DFT results

r²SCAN on HSE06 geometries run on monoclinic HfO2 in P21/c, Os on Hf's site, charge -1, spin 1/2, about C1 symmetry, nucleus: O with 3 Hf at 2.07 to 2.12 Å, 2.69 Å from the atom with the most spin (remark: in a test radical the isotropic part was over 25% off the all-electron value) finished: isotropic ¹⁷O hyperfine coupling a = -36.3 MHz, axial ¹⁷O hyperfine coupling b (A∥ = a + 2b) = -7.65 MHz
PBEsol on HSE06 geometries run on zircon (ZrSiO₄), P(Si)-Vac(Zr) pair, charge 0, spin 1/2, about C1 symmetry, nucleus: O with 1 Si at 1.63 Å and 2 Zr at 2.13 to 2.33 Å, 2.76 Å from the atom with the most spin (remark: this charge is never the stable one) finished: isotropic ¹⁷O hyperfine coupling a = -4.19 MHz, axial ¹⁷O hyperfine coupling b (A∥ = a + 2b) = -8.41 MHz, net spin on the atom (in its Voronoi cell) = 0.051 electrons
DD-PBE0 on HSE06 geometries run on ordered Hf₀.₅Zr₀.₅O₂ in Pc, N(O)-Ta(Hf) pair, polar orthorhombic phase, Hf and Zr in alternate (001) planes, charge +1, spin 1/2, on the O site with 2 Hf and 1 Zr at a mean 2.11 Å, about C1 symmetry, nucleus: O with 1 Ta at 2.15 Å, 2 Zr at 2.17 to 2.31 Å, 1 Hf at 2.18 Å and 1 O at 2.46 Å, 2.63 Å from the atom with the most spin (remark: this charge is never the stable one) finished: isotropic ¹⁷O hyperfine coupling a = -18.4 MHz, axial ¹⁷O hyperfine coupling b (A∥ = a + 2b) = -7.67 MHz, quadrupole coupling eQVzz/h of ¹⁷O = -2.61 MHz, net spin on the atom (in its Voronoi cell) = 0.045 electrons
r²SCAN on HSE06 geometries run on bixbyite In₂O₃ in Ia-3, C(O)-Hᵢ pair, charge 0, spin 1/2, about C1 symmetry, nucleus: O with 4 In at 2.18 to 2.25 Å and 1 H at 2.19 Å, 2.83 Å from the atom with the most spin (remark: this charge is never the stable one; in a test radical the isotropic part was over 25% off the all-electron value) finished: isotropic ¹⁷O hyperfine coupling a = -16.3 MHz, axial ¹⁷O hyperfine coupling b (A∥ = a + 2b) = -6.86 MHz
DD-PBE0 on HSE06 geometries run on rock-salt MgO, Cu(Mg) defect, charge +1, spin 1, about Oh symmetry, nucleus: O with 1 Cu at 2.03 Å and 5 Mg at 2.11 to 2.21 Å, 2.03 Å from the atom with the most spin, mean of 6 alike finished: isotropic ¹⁷O hyperfine coupling a = -22.5 MHz, axial ¹⁷O hyperfine coupling b (A∥ = a + 2b) = -13.3 MHz, quadrupole coupling eQVzz/h of ¹⁷O = -4.33 MHz, net spin on the atom (in its Voronoi cell) = 0.145 electrons
r²SCAN on HSE06 geometries run on monoclinic Ga₂O₃, K(Ga) defect, charge +1, spin 3/2, on the Ga site with 4 O at a mean 1.84 Å, about C1 symmetry, nucleus: O with 3 Ga at 1.86 to 2.05 Å, 5.41 Å from the atom with the most spin (remark: a lower, rearranged state exists; in a test radical the isotropic part was over 25% off the all-electron value) finished: isotropic ¹⁷O hyperfine coupling a = -20.2 MHz, axial ¹⁷O hyperfine coupling b (A∥ = a + 2b) = -13.0 MHz
PBEsol on HSE06 geometries run on monoclinic ZrO2 in P21/c, Ge on Zr's site next to Ti on Zr's site, charge +1, spin 1/2, about C1 symmetry, nucleus: O with 1 Ge at 1.88 Å, 2 Zr at 2.26 to 2.77 Å and 1 Ti at 2.44 Å, 2.3 Å from the atom with the most spin (remark: a lower, rearranged state exists) finished: isotropic ¹⁷O hyperfine coupling a = -37.5 MHz, axial ¹⁷O hyperfine coupling b (A∥ = a + 2b) = -42.8 MHz, quadrupole coupling eQVzz/h of ¹⁷O = 5.60 MHz, net spin on the atom (in its Voronoi cell) = 0.280 electrons
DD-PBE0 on HSE06 geometries run on alpha-Al₂O₃ in R-3c, Li(Al) defect, charge -1, spin 1/2, about C1 symmetry, nucleus: O with 3 Al at 1.87 to 2.01 Å, with the most spin finished: isotropic ¹⁷O hyperfine coupling a = -58.5 MHz, axial ¹⁷O hyperfine coupling b (A∥ = a + 2b) = -127 MHz, quadrupole coupling eQVzz/h of ¹⁷O = -13.8 MHz, net spin on the atom (in its Voronoi cell) = 0.820 electrons